Calculated properties

crystal & symmetry & system & theory & result \\
\hline
aluminum & Fm-3m, cubic & Mn_Al + O_i defect complex, cell with 108 lattice sites, defect–defect distance 3.41 Å, 2 bridging host atoms, O 4-fold coordinated to Al & r2SCAN & relaxation volume difference ΔΩ_rel (pair minus sum of isolated defects) 0.5 Å³; largest shift in position of any host atom 0.17 Å; partial charge on manganese from Bader analysis -0.39 e; minimum Mn-Al distance 2.75 Å; off-center displacement of Mn 0.05 Å; partial charge on oxygen from Bader analysis -1.86 e \\
copper & Fm-3m, cubic & pair of substitutional Al and Si atoms on the Cu sublattice, 4.40 Å pair in a 108-site cell, parent sites 4.37 Å apart, 2 host atoms common to both first shells & r2SCAN & relaxation volume difference ΔΩ_rel (pair minus sum of isolated defects) -0.3 Å³; largest shift in position of any host atom 0.03 Å; partial charge on aluminum from Bader analysis 1.75 e; minimum Al-Cu distance 2.53 Å; off-center displacement of Al 0.01 Å; partial charge on silicon from Bader analysis 0.10 e \\